formula; symmetry; observed; method; remark; formation energy from the elements [eV/atom]
BiSnNb; Cc; -; SCAN; doubtful: it includes the strain energy of another functional's geometry; -0.1
In2CdGeO4; P-3m1; -; SevenNet-0 (machine-learned potential); doubtful: it includes the strain energy of another functional's geometry; -0.9
FePdCsF5; Imma; -; PBE+U; -; -2.4
TiHfBa2O6; Fm-3m; -; DFT (PBEsol); -; -3.4
NiCoFe2; P2/m; -; DFT (PBEsol); doubtful: it includes the strain energy of another functional's geometry; 0.0
Si6Ge5Sn; P3m1; -; DFT-LDA; doubtful: it includes the strain energy of another functional's geometry; 0.1
Zr2Ba3Te7; I4/mmm; -; DFT (PBEsol); -; -1.2
Ni2CoCu; F-43m; -; DFT (PBEsol); -; 0.2
SnFeMn; P63/mmc; -; r2SCAN meta-GGA; doubtful: it includes the strain energy of another functional's geometry; 0.2
TiBaS3; P3m1; -; PW91; doubtful: it includes the strain energy of another functional's geometry; -1.4
TiVO4; Imm2; -; vdW-DF; -; -3.0
SiC7; P-43m; -; DFT (PBE); -; 0.4
Zn2Ge; Fd-3m; -; PET-OMat-S (machine-learned potential); -; 0.2
Ga2Zn2Au; Ccc2; -; PBEsol+D3(BJ); doubtful: it includes the strain energy of another functional's geometry; 0.0
In3CuAg2Au9; P3m1; -; DFT (PBEsol); doubtful: it includes the strain energy of another functional's geometry; 0.0
Sn4AgAu2Ni; P2/m; -; r2SCAN meta-GGA; doubtful: it includes the strain energy of another functional's geometry; -0.1
Cu2Na; Fd-3m; -; DFT-LDA; -; 0.1
SnPb; P2/c; -; DFT (PBE); -; 0.1
Zr3NbO8; Pmm2; -; SCAN; doubtful: it includes the strain energy of another functional's geometry; -3.5
SnBaS2; P21/c; -; DFT-LDA; -; -1.4
CsKNO8I; I-4m2; -; SevenNet-0 (machine-learned potential); -; -0.5
ReSSe; P-3m1; -; r2SCAN+rVV10; doubtful: it includes the strain energy of another functional's geometry; -0.3
MoSeTe; P-6m2; -; DFT-LDA; -; -0.4
AlHfN; P31m; -; MACE-MPA-0 (machine-learned potential); -; -0.8
HfSrO3; P4/mbm; HfSrO3 (Pnma): formation enthalpy -426.26 kcal/mol, or -3.6969 eV/atom (298 K); SevenNet-l3i5 (machine-learned potential); -; -3.4
CuBiSrO3; Cmcm; -; DFT (PBEsol); doubtful: it includes the strain energy of another functional's geometry; -1.4
GaInAs2; P3m1; -; PET-OMAD-S (machine-learned potential); -; -0.2
Sr3V2AlO9; Cm; -; PBE+U; -; -3.0
Co5LaP3; Cmcm; -; DFT (PBE); -; -0.8
Cd2AsI; R3m; -; SevenNet-l3i5+D3(BJ) (machine-learned potential); -; -0.3
Ga4InSb5; I-4m2; -; DFT (PBEsol); -; -0.1
Al2ScLaO6; Fm-3m; -; DFT (PBEsol); -; -3.2